Simulation summary

triclinic Ti2Ag3NaSe6 (P1) was studied in G0W0@r2SCAN, where its one-shot GW lifetime of electrons 15 eV above the bottom of the conduction band equals 0.46 fs. Within G0W0@r2SCAN, GaN (P4/nmm) is found to have a one-shot GW lifetime of electrons 15 eV above the bottom of the conduction band of 1.10 fs. Na4TeO5 (P-1) was studied in G0W0@r2SCAN, where its one-shot GW lifetime of electrons 15 eV above the bottom of the conduction band equals 4.00 fs.